With DFT (r2SCAN), we obtain for tetragonal TlInSe2 (I4/mcm) an ion-clamped dielectric constant (r²SCAN) of 8.43.
Calculations on Cu2ZnSiSe4 (I-42m) (temperature: 300) with Boltzmann equation in PET-MAD, on a structure that the potential relaxed and DFT didn't yield a fractional contribution of the wave-like channel to κ_ph at room temperature from the BTE using a machine-learning potential (MLP) of 2.36 %, a fraction of the scattering of heat-carrying phonons arising from four-phonon (4ph) processes at room temperature in a Boltzmann transport calculation with a machine learning interatomic potential (MLIP) of 14.6 % and a Λ at κ_cum/κ_L = 0.5 (MLP-based phonon BTE, 300 K) of 146.0 nm.
With r²SCAN with the gap of HSE06, with independent particles, we obtain for Na2YScSeS3 (R3m, rhombohedral) an Im(ñ) of the film at 193 nm of 1.17 and a film refractive index at 193 nm of 2.17.
Calculations on LiInSb2 (P-421m, tetragonal) with DFT (r2SCAN) yield a calculated density of 5.64 g cm⁻³, an energy above the convex hull of competing phases of 80 meV/atom and an atomisation energy per atom of 2.55 eV/atom.
With G0W0 from r²SCAN, we obtain for Na2HgGeS4 (Pmn21, orthorhombic) a hot-electron lifetime 15 eV above the conduction band edge (G0W0) of 0.77 fs.
Calculations on BaCd(O2)2 (P21/c, monoclinic) with r²SCANh yield a calculated lowest direct bandgap of 3.36 eV and a calculated density of 5.83 g cm⁻³.
Calculations on CaCo2O4 (P2/m, monoclinic) with r²SCAN+rVV10 yield a bulk modulus B_0 of 169 GPa.
Calculations on Lu2Hg9Ge4F24 (P-1, triclinic) with r²SCAN+D4 yield a ΔE_f of -2.40 eV/atom.
Calculations on BeB2O4 (P21/c, monoclinic) with DD-r²SCANH yield an offset of the lowest direct gap above the band gap computed with DD-r²SCANH of 0.10 eV.
With DFT (r2SCAN), we obtain for W2Tc5Ge2 (I4/mmm) an electrical resistivity of a square nanowire 8 nm wide at room temperature (r2SCAN) of 32.6 μΩ cm.
With DFT (r2SCAN), we obtain for NaPd3B2 (P6/mmm, hexagonal) a ΔE_f of -0.18 eV/atom.
With DFT (r2SCAN), we obtain for Ag5Au5Ga2Al33N35 (P3m1) a calculated density of 5.53 g cm⁻³, an energy above the convex hull of competing phases of 31 meV/atom, an atomisation energy per atom of 5.40 eV/atom and a N(E_F) of 0.04 per eV per atom.